According to rev-vdW-DF2//r2SCAN+rVV10, the reaction Hf* + 4 F* + NH3(g) → Hf vacancy + HfF4(NH3)(g) at a top Hf atom (originally bonded to 6 F) on glassy HfF4 (1.39 nm^2 surface supercell) (remark: not checked against measurements; one site of one small amorphous model) has an energy of the overall reaction per atom removed of 1.24 eV.

According to HSE06-D3(BJ)//r2SCAN+rVV10, the reaction Zr* + 4 F* + Ga(NMe2)3(g) → ZrF3(NMe2)(g) + GaF(NMe2)2(g) at the added Zr atom (originally bonded to 6 F) on β-ZrF4(100) with one ZrF4 adunit (1.54 nm^2 surface supercell) (remark: r2SCAN+rVV10 missed its lab check on which materials etch) has an energy of the overall reaction per atom removed of 2.01 eV.

According to rev-vdW-DF2//r2SCAN+rVV10, the reaction Al* + 3 F* + 2 Zn(C2H5)2(g) → Al vacancy + AlF(C2H5)2(g) + 2 ZnF(C2H5)(g) at a top Al atom (originally bonded to 3 O and 3 F) on fluorine-passivated α-Al2O3(0001) with 15.3 fluorine atoms per nm² (1.37 nm^2 surface supercell) (remark: r2SCAN+rVV10 missed its lab check on which materials etch) has an energy of the overall reaction per atom removed of 5.29 eV.

According to HSE06-D3(BJ)//r2SCAN+rVV10, the etch reaction 1/2 Ga2O3(s) + 3 HCOOH(g) → Ga(HCOO)3(g) + 1.5 H2O(g) of bulk Ga2O3 [C2/m] (remark: only r2SCAN+rVV10 has a lab check's verdict) has an energy of the overall reaction per atom removed of 0.65 eV.

According to RPBE//r2SCAN+rVV10, the reaction Zr* + 4 F* + NH3(g) → Zr vacancy + ZrF4(NH3)(g) at a top Zr atom (originally bonded to already come out onto the surface, 6.4 Å from its site, and has 6 F) on fluorinated (-111)-oriented slab of monoclinic ZrO2 with 18.0 × 10¹⁴ fluorine atoms per cm² (rebuilt surface, 1.33 nm² simulation cell) (remark: not checked against measurements; the surface has many rebuilt forms, and lower ones may exist; the surface is metastable, as it has a lower form) has an energy of the overall reaction per atom removed of 0.22 eV.

At the ωB97M-V//r2SCAN+rVV10 level, the reaction Mg* + 2 Cl* + 2 NH3(g) → Mg vacancy + MgCl2(NH3)2(g) at a top Mg atom (originally bonded to 5 Cl) on MgCl2(10-14) facet (1.56 nm^2 surface supercell) (remark: not checked against measurements) shows an energy of the overall reaction per atom removed of 1.03 eV.

At the HSE06-D3(BJ)//r2SCAN+rVV10 level, the reaction Hf* + 4 Cl* + TMEDA(g) → Hf vacancy + HfCl4(TMEDA)(g) (TMEDA = tetramethylethylenediamine) at a top Hf atom (originally bonded to 4 O and 3 Cl) on Cl-covered monoclinic HfO2(-111), 9.2 Cl atoms/nm² (1.31 nm^2 surface supercell) (remark: not checked against measurements; includes the strain of a crowded layer; may include a rearrangement of the surface) shows an energy of the overall reaction per atom removed of 0.09 eV.

At the r2SCAN+rVV10 level, the reaction Al* + 3 F* + 2 H2(g) → Al vacancy + AlH2F(g) + 2 HF(g) at a top Al atom (originally bonded to 5 F) on α-AlF3(11-20) surface (1.39 nm^2 surface supercell) (remark: this method missed its lab check on which materials etch) shows an energy of the overall reaction per atom removed of 7.75 eV.

According to ωB97M-V//r2SCAN+rVV10, the reaction Ga* + 3 F* + 2 Hhfac(g) → Ga vacancy + GaF(hfac)2(g) + 2 HF(g) at a top Ga atom (originally bonded to 5 F) on fivefold site of GaF3(01-12) (2.01 nm^2 surface supercell) (remark: r2SCAN+rVV10 missed its lab check on which materials etch) has an energy of the overall reaction per atom removed of 3.48 eV.

According to rev-vdW-DF2//r2SCAN+rVV10, the etch reaction ScF3(s) + CO(g) → ScF3(CO)(g) of ScF3(s) [Pm-3m] (remark: only r2SCAN+rVV10 has a lab check's verdict) has an energy of the overall reaction per atom removed of 2.68 eV.

According to rev-vdW-DF2//r2SCAN+rVV10, the etch reaction SnF4(s) + 2 Hacac(g) → SnF2(acac)2(g) + 2 HF(g) of SnF4(s) [I4/mmm] (remark: only r2SCAN+rVV10 has a lab check's verdict) has an energy of the overall reaction per atom removed of 0.71 eV.

According to ωB97M-V//r2SCAN+rVV10, the reaction La* + 3 Cl* + 3 Hacac(g) → La vacancy + La(acac)3(g) + 3 HCl(g) at a top La atom (originally bonded to 8 Cl) on LaCl3(10-10) facet (1.96 nm^2 surface supercell) (remark: r2SCAN+rVV10 missed its lab check on which materials etch) has an energy of the overall reaction per atom removed of 4.31 eV.